{"formula": "P replacing N at the 180° (10-10) DW in wurtzite-phase GaN", "case": "IDB* (zigzag) domain wall, total defect charge q = 0, one per 99 Å² of wall area", "xc": "r²SCAN+rVV10", "shortest bond of P (at its best place at the wall) [Å]": 2.19, "Bader charge of P (at its best place at the wall) [e]": -1.11, "shortest bond of P (in its preferred domain) [Å]": 2.19, "Bader charge of P (in its preferred domain) [e]": -1.11}